CPbPtSn (No. 156), P = 12 GPa | GGA-PBEsol | theoretical band gap: 0.0 eV
ilmenite-type ZnSiO3 (R-3) | SevenNet-0 (machine-learned potential) | formation energy: -2.2 eV/atom; vs experiment: ZnSiO3 (phase not stated): formation enthalpy -1260 kJ/mol (298 K)
Ag2AlCu (No. 123), P = 4 GPa | MACE-MPA-0 (machine-learned potential) | volume: 15 Å³/atom
InAl2As2Sb (P3m1) | r²SCAN | shear modulus (Hill average): 33.43 GPa | Young's modulus (Hill average): 84.65 GPa | elastic constant C11: 108.4 GPa | elastic constant C12: 36.40 GPa | elastic constant C13: 31.96 GPa
Hf3Co3GeSi2 (P-62m) | SevenNet-0 (machine-learned potential) | lowest optical phonon at the zone centre (negative if imaginary): 89.43 cm⁻¹
CoNiSi4 (P4/mmm) | MACE-MPA-0 (machine-learned potential) | volume: 13 Å³/atom
Bi2Sb4Te9, two-dimensional structure | GGA-PBEsol | ionization energy: 5.0 eV
MgCdSe2 (P3m1), P3m1 order with 25% unlike pairs | GGA-PBEsol (remark: doubtful: it includes the strain energy of another functional's geometry) | formation energy: -0.9 eV/atom
Co4NiSi10 (No. 12) | optB88-vdW | density of states within about 0.4 eV of the Fermi level: 0.290 states/eV per atom
HgZnTe2 (P3m1) | PET-MAD-S 1.6 (machine-learned potential) | volume: 32 Å³/atom
IMgPZn, two-dimensional structure, uniaxially strained in-plane by +3%, normal to a shortest lattice vector | GGA-PBE | theoretical band gap: 0.9 eV
nitratine (NNaO3) (No. 167), under biaxial strain of -3% in the (0001) plane | GGA-PBE | static dielectric constant: 6; vs experiment: unstrained NNaO3 (R-3c): static permittivity 6.85 (at 166 kHz)
Co6FePt7 (No. 123) | EAM (force field) | lowest optical phonon at the zone centre (negative if imaginary): 31.13 cm⁻¹
ordered W0.75Mo0.25Fe2 (No. 156) | SevenNet-0 (machine-learned potential) | volume: 12 Å³/atom
α-AlLiO2, under biaxial strain of +1% in the (0001) plane | SevenNet-0 (machine-learned potential) (remark: without LO-TO splitting) | highest zone-center phonon frequency: 653 cm-1
Al2GaN3 (No. 156), +2% [0001] uniaxial strain | GGA-PBEsol | energy relative to the unstrained cell: 5.179 meV/atom | uniaxial stress, positive in tension: 7.801 GPa